- LiBeAs (P6₃mc, no. 186): MACE-MPA-0 (machine-learned potential) bulk modulus 79 GPa
- Sc₃RhCu₂ (P3̄m1, no. 164), (101̄0)-oriented surface, 11.8 Å thick film: optB88-vdW vacuum work function 3.55 eV
- B5N3PAs (Imm2), Se substituting for P, 1 in 5: hybrid DFT (HSE06) (remark: doubtful: the k-mesh, or the interpolation on it, may be too coarse) computed largest energy gap near the Fermi level 1.029 eV
- Pd6AgGa2 (Fmmm): DFT (PBEsol) computed energy gap 0.00 eV
- RuIr2NiAl4 (P4mm), Cu substituting for Ir (14-fold site), 1 in 8: DFT (r2SCAN) substitution energy 1.82 eV
- VRuGa (I4mm, no. 107): DFT (PBEsol) DOS near E_F (about ±0.2 eV) 0.509 states/eV per atom, avg. Fermi velocity v_F 3.282 10⁵ m/s, arithmetic mean of the Voigt and Reuss shear moduli 97.20 GPa, E_Hill 253.3 GPa, elastic modulus C11 329.3 GPa, elastic modulus C12 149.8 GPa
- ordered Mg₀.₄Cd₀.₆S₀.₂Te₀.₈ (R3m, no. 160), (112̄0)-oriented surface, 8.9 Å thick film: hybrid DFT (HSE06) computed minimum direct band gap 2.587 eV
- MgHg₅SeTe₅ (Cm, no. 8): hybrid DFT (HSE06) computed largest energy gap near the Fermi level 0.257 eV, computed HOMO-LUMO gap 0.257 eV
- ZrAuInSn (Pmmm, no. 47), neutral gold vacancy, supercell size: 32 atoms, reference: pure elements: hybrid DFT (HSE06) (remark: doubtful: it includes the strain energy of another functional's geometry) ΔE_f 1.00 eV
- Mn₂CoAl (F4̄3m, no. 216), substitutional lithium impurity at the aluminum site, 1-in-8 replacement: PET-OMat-S (machine-learned potential) substitution energy 1.79 eV
- PtAg₂ (P2/m, no. 10), (001)-oriented surface, 12.3 Å thick film: DFT (PBEsol) surface energy σ 1.40 J/m2
- ordered PbSe₀.₅Te₀.₅ (I4₁/amd, no. 141), (101)-oriented surface, 11.2 Å thick film: HISS ionization potential 4.90 eV
- ZnTa2O6 (P42/mnm), (100) surface, 4.7 Å film: DFT (r2SCAN) surface energy σ 1.08 J/m2
- CaIrIn4 (Pmma), (001) surface, 22.3 Å film: HSEsol DOS near E_F (about ±0.2 eV) 0.345 states/eV per atom
- TaTi₃Mo₂ (P4/mmm, no. 123): MACE-MPA-0 (machine-learned potential) bulk modulus 131 GPa
- Ca₆VO₈ (I4/mmm, no. 139), neutral calcium self-interstitial, calculated in a cell of 30 atoms: OFR2 (remark: doubtful: the average over energy may be far from the value at the Fermi level itself, and can even change the other way) DOS near E_F (about ±0.4 eV) 0.162 states/eV per atom